Computed values

At the r²SCAN level, Au2NiAl intermetallic in P4mm, #99 shows an elastic stiffness C11 of 176 GPa, an elastic stiffness C12 of 153 GPa, an elastic stiffness C13 of 151 GPa, an elastic stiffness C33 of 182 GPa, an elastic stiffness C44 of 61.7 GPa and an elastic stiffness C66 of 62.0 GPa.
At the r2SCAN+U+rVV10 level, the cadmium cobalt bromide CdCo2Br6 in C2/m, #12 shows an in-plane m_e* of 6.7 m_0, an electron DOS effective mass of 6.7 m_0, an effective density of states for electrons at room temperature of 4.3e+20 cm^-3, an energy separation to the next conduction band of the same spin of 0.02 eV, a hole effective mass of 2.7 m_0 and an in-plane hole mass of 1.8 m_0.
According to r²SCAN, CaGeS2 in Pmn21, #31 has an average QTAIM charge of Ca of 1.51 e, an average QTAIM charge of Ge of 0.88 e and an average QTAIM charge of S of -1.19 e.
According to r2SCAN+rVV10, Sn3Se2S2 in C2/m, #12 has a shear modulus of 18.9 GPa, a Young's modulus of elasticity of 48.2 GPa, a Poisson ratio of 0.27, a mass density of 5.34 g/cm^3, a B of 29.6 GPa and an elastic anisotropy (universal index) of 2.1.